Simulation summary

r²SCAN+rVV10 gives the reaction O-H* + Ru(tmm)(CO)3 → O-Ru(CO)3(tmm·H)* (Ru(tmm)(CO)3 = tricarbonyl(trimethylenemethane)ruthenium) at a full inhibitor layer of acetylacetone (enol) (bound by Hacac + OH* → C5H7O2* + H2O; 3.1 per nm²) on a-Ta2O5 slab with 4.7 surface OH per nm² (1.27 nm² of surface per supercell) (remark: one patch of a glass that a learned potential made; the slab has a lower form) an atoms-in-molecules (AIM) charge of the reacting O atom at the transition state of -1.12 e, an atoms-in-molecules (AIM) charge of the reacting H atom at the transition state of 0.21 e, an atoms-in-molecules (AIM) charge of the reacting Ru atom at the transition state of 0.98 e and an atoms-in-molecules (AIM) charge of the reacting C atom at the transition state of -0.15 e.

LDA on r²SCAN+rVV10 geometries gives the 180° domain wall on (11-20) in wurtzite Zn0.833Cd0.167O (the armchair inversion boundary, one random arrangement of 240 sites) (remark: not checked against measurements) a domain wall energy per unit area of 197 mJ/m² and a mean domain-wall motion barrier (rigid planar wall, one step) of 143 mJ/m².

harmonic transition-state theory on RPBE//rev-vdW-DF2 predicts that the formation of Ni(TMEDA)Cl* and Al(C2H5)3Cl* from Ni(TMEDA)Cl2* and Al(C2H5)3* over Al/Ni-terminated NiAl(110) (tmeda: tetramethylethylenediamine) (remark: only an estimate, as no saddle converged; further bonds break past the saddle) has a log10 of the forward reaction rate per site in s⁻¹ at unit coverages and 200 °C of 5.9, a log10 of the forward reaction rate per site in s⁻¹ at unit coverages and 300 °C of 7.0, a log10 of the forward reaction rate per site in s⁻¹ at unit coverages and 400 °C of 7.7 and a log₁₀(k_−1/s⁻¹), reverse step, per site with θ = 1 for each reacting adsorbate, T = 300 °C of 1.5.

r²SCAN on r²SCAN+rVV10 geometries gives a surface Ta atom (bonded to 5 N, and to C of the adsorbate; 0.6 Å below the adsorbate-free surface's top heavy atom) beside intact adsorbed pyridine on adsorbate-free cubic-phase TaN(100) with structural distortion (surface coverage 0.65 nm⁻²) (remark: the thin slab distorts; the surface is metastable, as it has a lower form) an atoms-in-molecules (AIM) charge on Ta in the ground state of 1.99 e and a Q_Bader of Ta (final state, incl. core-hole charge) of 1.46 e.

DFT (r2SCAN) gives an O atom (bonded to 3 In and 1 Zn; 3.88 Å from the defect) at interstitial H (charge -1; as H on metal; nearest metals In at 1.9 Å, Zn at 1.9 Å, Zn at 2.4 Å, In at 2.5 Å and Ga at 3.2 Å) in amorphous multicomponent oxide with In, Ga and Zn cations in a mole ratio of 5:1:6 (remark: such values missed their lab check; a learned potential made the glass; usually not the lowest form at this charge) an electric quadrupole coupling constant C_Q of the O-17 nucleus of -1.73 MHz and a quadrupolar asymmetry of 0.81.

scalar-relativistic MP2 predicts that the isolated neutral Ge–Tl diatomic system (lowest electronic state found, unrestricted calculation) (remark: unlike r2SCAN's) has a net number of unpaired electrons at 2 Å of 1.

B3LYP-D4/C-PCM gives the aqueous cleavage of the Si-O bond of Si(OH)2F-OH by HF with H3O⁺ (3 further explicit waters, etchant at 1 mol/L, its parts already together, associative path) (remark: this method missed its lab check) a G(top) − G(bottom) at 25 °C for the two points that set the ωB97M-V barrier of 46.4 kJ/mol.

a collision-limit estimate on ωB97M-V//PBE0-D3(BJ) predicts that the gas-phase reaction TaCl4(NMe2) → TaCl4 + NMe2 (remark: not checked against measurements) has a log10 of the upper-bound first-order rate constant (s⁻¹) in the high-pressure limit at 200 °C of -13.4, a log10 of the upper-bound first-order rate constant (s⁻¹) in the high-pressure limit at 300 °C of -7.7 and a log10 of the upper-bound first-order rate constant (s⁻¹) in the high-pressure limit at 400 °C of -3.8.

HSE06-D3(BJ)//r²SCAN+rVV10 predicts that the reaction Y(NMe2)* + F* + HNMe2(g) → Y(NMe2)2* + HF(g) at a top Y atom (originally bonded to 8 F) on YF3 (010) surface (periodic surface cell, 1.66 nm² in area) (remark: not checked against measurements; a state may be metastable) has a reaction energy ΔE for taking up the ligand of 1.46 eV.

CCSD(T)//ωB97X-D3(BJ) gives the gas-phase dissociative electron attachment e⁻ + AlMe2(OAc) → AlMe2⁻ + OAc (remark: not checked against measurements) a thermodynamic energy threshold E_thr at 0 K of 5.13 eV.

harmonic transition-state theory on r²SCAN+rVV10//rev-vdW-DF2 gives the reaction Ti(N(CH3)2)4* → Ti(N(CH3)2)3* + N(CH3)2* on Si-terminated C54-TiSi2(111) precovered with 8.8 Cl per nm² (slab area 1.82 × 10⁻¹⁴ cm² per cell) (remark: the same calculation in rev-vdW-DF2 missed its lab check on clean surfaces' barriers; the surface itself rearranges; the layer rearranges into a higher form than its reference, and a lower one may exist; may include a further rebuilding of the surface; any barrier to entering the layer is left out; only an estimate, as no saddle converged; may be too fast, as any rise to the separated fragments isn't counted) a log10 of the reactive sticking probability at 300 °C, assuming no blocking by the layer of -6.2.

r²SCAN+rVV10 gives the reaction Si-N + NH3 → Si-NH2 + H-N of one molecule with one Si-N bond in amorphous Si52N56H16 (a model of Si-rich SiN:H at 13 at.% H concentration) (single typical site: bond length 1.75 Å, Si under attack with 4 N neighbors, departing N with 3 Si neighbors and angles to the bond of 118° and 127°) (remark: not checked against measurements; the glass is a bond-switching model) an encounter complex energy relative to the infinitely separated molecule and glass of -0.60 eV.

DFT (r2SCAN) predicts that a near-interface interstitial H atom in the pseudomorphic Al0.25Ga0.75N-on-GaN(0001) stack (N-face (000-1) GaN against Al0.25Ga0.75N, interface 2, 2.5 Å into the GaN, neighbours 1 N (charge +1) or 3 Ga (charge -1)) (remark: one site in one model; a metastable level in HSE06; the same calculation in HSE06 missed its lab check) has a defect transition level (0/-1) above EV of GaN of 1.48 eV.

DFT (r2SCAN) gives polar orthorhombic (Pca21) Hf0.5Zr0.5O2 with Gd on 6.25% of the cation sites and compensating vacancies on 1.56% of the O sites (stress-free, one quasi-random Hf15Zr15Gd2O63 cell, single domain, axis 1 the long one and 3 along the polarization as counted from fluorite) (remark: not checked against measurements) a piezoelectric strain coefficient d33 of -1.9 pm/V, a piezoelectric strain coefficient d31 of -3.0 pm/V, a piezoelectric strain coefficient d32 of -2.6 pm/V, a piezoelectric strain coefficient d15 of -3.4 pm/V, a piezoelectric strain coefficient d24 of 7.6 pm/V and a film piezoelectric modulus d33,f under substrate clamping, along c of -3.61 pm/V.

DFT (r2SCAN) gives a Zn atom (bonded to 5 O; to 4 O without the defect; 2.91 Å from the defect) at an O vacancy (charge +2; the missing O was bonded to 1 In and 4 Zn; nearest metals Zn at 2.0 Å, Zn at 2.0 Å, In at 2.3 Å, Zn at 2.8 Å and Zn at 2.9 Å) in amorphous In-Zn oxide (In:Zn = 1:3) (remark: not checked against measurements; a learned potential made the glass; without the cell's charged background, about 0.2 eV higher per unit of positive charge; with the core hole its sign may differ) an initial-state chemical shift of the Zn 1s binding energy from its mean in the defect-free film of 0.41 eV and an initial-state ΔBE(Zn 1s) vs. the same atom without the defect of 0.08 eV.

r²SCAN+rVV10 predicts that one Kr atom in methyl-terminated OSG (SiCOH) with Me/Si ≈ 0.67 (Si27C18O45H54 cell) (closest guest–host pair Kr···H at 2.77 Å, in one cell's bottleneck centred 2.53 Å from the nearest atom of the glass without the guest) (remark: the glass is a bond-switching model) has a hopping distance for the barrier crossing of 5.3 Å, a maximum displacement of any glass atom between the initial and final states of the hop of 1.4 Å, a hopping barrier for that one jump from its shallower minimum, using coarser settings of 0.23 eV and an ETS − E(deeper site) for that single hop at coarser settings of 0.47 eV.

r²SCAN + T-matrix and Boltzmann transport gives a Cu interstitial in bixbyite In2O3 (Ia-3) (charge state +1, free-carrier scattering neglected) (remark: this method missed its lab check on dopants that give free carriers; the defect's scattering is probably a little low; rough, as an atom is too loosely held to be harmonic) a defect concentration for a 10% reduction in lattice thermal conductivity at 300 K of 5.5e+18 cm^-3 and a defect concentration for a 50% reduction in lattice thermal conductivity at 300 K of 1.4e+20 cm^-3.

r²SCAN+rVV10 predicts that hydrogen adatom on free-standing single-layer 1T-PtSe2 (remark: not checked against measurements) has a neutral defect formation energy referenced to H2 gas of 0.93 eV.

LAK ΔSCF on r²SCAN geometries gives an O atom (neighbours Ga at 2.05 Å (which has 5 O), In at 2.11 Å (5 O), In at 2.24 Å (6 O), In at 2.29 Å (6 O)) in amorphous multicomponent oxide with In, Ga and Zn cations in a mole ratio of 4:1:1 (melt-quench model no. 1, without defects) (remark: not checked against measurements; a learned potential made the glass) an O 1s XPS binding energy shift vs. the mean over O atoms in the defect-free film of 0.10 eV.

RPBE on rescaled r²SCAN geometries gives one chlorine atom introduced into the amorphous Ti42Si8N50 structure (average over simulation cells, zero-point energy not included) (remark: not checked against measurements; the glass itself settled at a saddle, which makes this unsure; for H in metallic glasses such barriers are mostly above the measured ones; a learned potential made the glass) an activation energy for permeation per atom relative to Cl2 gas of 2.25 eV.

rev-vdW-DF2//r²SCAN+rVV10 predicts that the etch step (*Si)2(*SiH)Si(OH) + HBr(g) → (*Si)2SiBr(OH) + *SiH2 (HBr breaking the Si-Si dimer bond) on Si(100)-(2×1) bearing one H and one OH per dimer, with the OH groups lined up along one side of the row (periodic surface cell, 1.18 nm² in area) (remark: not checked against measurements) has an adsorption energy of the reactant in the initial state, negative when bound of -0.48 eV and a reaction energy referenced to the separated reactants of -0.93 eV.

DFT (r2SCAN) predicts that an O atom (bonded to 1 Ga and 2 Zn; 3.32 Å from the defect) at an O vacancy (charge +2; the missing O was bonded to 4 Zn; nearest metals Zn at 2.2 Å, Zn at 2.6 Å, Zn at 3.0 Å, Ga at 3.1 Å and Zn at 3.2 Å) in gallium zinc oxide (amorphous, 1 Ga per 2 Zn) (remark: such values missed their lab check; a learned potential made the glass) has an electric quadrupole coupling constant C_Q of the O-17 nucleus of 4.28 MHz and a quadrupolar asymmetry of 0.24.

r²SCAN + a Boltzmann-Landauer line model predicts that a polycrystalline fcc Ag interconnect line with no liner (trench twice as deep as wide, 295 K, diffuse walls, grains as long as the conductor is wide) (remark: not checked against measurements; some of the line model's inputs missed their lab checks; the grain boundaries' resistance may not be converged; the grain boundaries' resistance may depend on the cell) has a unit-length resistance of the line at a trench width of 8 nm of 909 Ω/μm, a unit-length resistance of the line at a trench width of 10 nm of 484 Ω/μm, a unit-length resistance of the line at a trench width of 15 nm of 156 Ω/μm, a unit-length resistance of the line at a trench width of 20 nm of 71.3 Ω/μm and a unit-length resistance of the line at a trench width of 50 nm of 6.56 Ω/μm.

DFT (r2SCAN) gives S at the coincidence interface of Mo(110) with Ru(0001) (one solute atom per 1.05 nm², matched at 15:16 surface cells, rotated by 24.7°, Ru strained by 3% and 0.9%) (remark: not checked against measurements; an idealized interface, with no sites tried inside the Ru) a free-surface segregation energy of a substitutional solute in molybdenum, segregated to the Mo fracture surface (negative if bound) of -4.64 eV.